Within PET-MAD-S 1.6 (machine-learned potential), TaW6 (I4/mmm, tetragonal) is found to have a lowest zone-centre optic mode frequency (negative when imaginary) of 72.74 cm-1.
Within revPBE, BiAlSb2 (P-4m2, tetragonal) is found to have a lowest zone-centre optic mode frequency (negative when imaginary) of 42.46 cm-1.
Within r2SCAN, Zn2STe (R3m) (+0.75% uniaxial strain along [0001]) is found to have a lowest zone-centre optic mode frequency (negative when imaginary) of 55.64 cm-1.
Within PBEsol, rock-salt strontium oxide (uniaxial [001] strain of +2%, laterally clamped) is found to have a lowest zone-centre optic mode frequency (negative when imaginary) of 158.4 cm-1 and a mean high-frequency relative permittivity of 3.877. Measurements on unstrained SrO (Fm-3m) find an electronic permittivity of 3.31 (square of refractive index).
Hg2SSe (P-4m2) was studied in PET-MAD-S 1.6 (machine-learned potential), where its lowest zone-centre optic mode frequency (negative when imaginary) equals 24.70 cm-1.
Within PET-OMAD-S+D3(BJ) (machine-learned potential), CuPt-ordered Ga0.5Al0.5As is found to have a lowest zone-centre optic mode frequency (negative when imaginary) of 56.39 cm-1.
Within PBEsol, zinc-blende ZnSe (F-43m) (+2% uniaxial strain along [111]) is found to have a lowest zone-centre optic mode frequency (negative when imaginary) of 202.8 cm-1.
Within PET-OMat-S (machine-learned potential), MnCoC2O6 (R-3, rhombohedral) is found to have a lowest zone-centre optic mode frequency (negative when imaginary) of 169.0 cm-1.
WS3 (Pm-3m) (+4.5% biaxial strain in the (001) plane) was studied in PBEsol (remark: doubtful), where its lowest zone-centre optic mode frequency (negative when imaginary) equals -128.7 cm-1.
Within SevenNet-l3i5 (machine-learned potential), CoCu (R-3m, rhombohedral) is found to have a lowest zone-centre optic mode frequency (negative when imaginary) of 119.8 cm-1.
Within optB88-vdW, L12 NbRu3 (10 GPa) is found to have a lowest zone-centre optic mode frequency (negative when imaginary) of 144.6 cm-1.
Within EAM (force field), Fe4Co2PtNi (Amm2, orthorhombic) (remark: doubtful: it relaxed to a cell whose proportions differ from the given one's by over 8%) is found to have a lowest zone-centre optic mode frequency (negative when imaginary) of 108.8 cm-1.
OsGe (P213, cubic) ((111)-plane biaxial strain: +0.8%) was studied in PET-OMAD-S+D3(BJ) (machine-learned potential), where its lowest zone-centre optic mode frequency (negative when imaginary) equals 95.06 cm-1.
Within PBE, LAO (LaAlO3) (I4/mcm, tetragonal) is found to have a lowest zone-centre optic mode frequency (negative when imaginary) of -41.49 cm-1.
TaSi2 (I4/mmm) was studied in SevenNet-0 (machine-learned potential), where its lowest zone-centre optic mode frequency (negative when imaginary) equals 185.9 cm-1.
RuIr (P4/mmm, tetragonal) ([001]–[110] shear strain: +1.5%) was studied in revPBE, where its lowest zone-centre optic mode frequency (negative when imaginary) equals 131.5 cm-1.
Within SevenNet-l3i5 (machine-learned potential), CoAgAl (F-43m, cubic) (remark: not the ground state) is found to have a lowest zone-centre optic mode frequency (negative when imaginary) of 154.3 cm-1.
Cu2NiSn (F-43m) was studied in PBE, where its lowest zone-centre optic mode frequency (negative when imaginary) equals 134.8 cm-1.
BaNi2AsP (I4mm, tetragonal) was studied in MACE-MPA-0 (machine-learned potential), where its lowest zone-centre optic mode frequency (negative when imaginary) equals 49.34 cm-1.
Al2AsBi (P-4m2, tetragonal) was studied in PBE+D3(BJ), where its lowest zone-centre optic mode frequency (negative when imaginary) equals 51.96 cm-1.
Within PET-OMat-S (machine-learned potential), CuZn7C2 (P4/mmm, tetragonal) is found to have a lowest zone-centre optic mode frequency (negative when imaginary) of -85.91 cm-1.
Within PBEsol, KBaZrNbO6 (F-43m, cubic) ((001)-plane biaxial strain: +1.6%) is found to have a lowest zone-centre optic mode frequency (negative when imaginary) of -83.52 cm-1, a mean high-frequency relative permittivity of 5.388, an orientationally averaged refractive index in the long-wavelength limit of 2.321 and an optical birefringence (extraordinary minus ordinary) of 0.001.
ScCu2 (I4/mmm, tetragonal) (5 GPa) was studied in RPBE, where its lowest zone-centre optic mode frequency (negative when imaginary) equals 170.1 cm-1.
Within PET-OMat-S (machine-learned potential), Sn2GeSi (Pmm2) is found to have a lowest zone-centre optic mode frequency (negative when imaginary) of 57.62 cm-1.
PtPb (P63/mmc, hexagonal) was studied in MACE-MPA-0 (machine-learned potential), where its lowest zone-centre optic mode frequency (negative when imaginary) equals 66.49 cm-1.
Within SevenNet-l3i5 (machine-learned potential), ZrPtNi2Si4 (Pm) (remark: doubtful: it relaxed to a cell whose proportions differ from the given one's by over 8%) is found to have a lowest zone-centre optic mode frequency (negative when imaginary) of 46.87 cm-1.
Within rev-vdW-DF2, beta-tin silicon is found to have a lowest zone-centre optic mode frequency (negative when imaginary) of 142.6 cm-1.
Within PBEsol, AgPbAs (P42/mmc, tetragonal) is found to have a lowest zone-centre optic mode frequency (negative when imaginary) of -65.15 cm-1.
Within SevenNet-0 (machine-learned potential), Nd2CuS4 (I4/mmm) is found to have a lowest zone-centre optic mode frequency (negative when imaginary) of -89.63 cm-1.
beta-tin nitride (P63/m, hexagonal) was studied in PBEsol, where its lowest zone-centre optic mode frequency (negative when imaginary) equals 32.05 cm-1.
delta-WN (P-6m2) (+1% biaxial strain in the (0001) plane) was studied in CHGNet 0.3.0 (machine-learned potential), where its lowest zone-centre optic mode frequency (negative when imaginary) equals 265.5 cm-1.
Within LDA, moncheite (platinum ditelluride) is found to have a lowest zone-centre optic mode frequency (negative when imaginary) of 104.8 cm-1.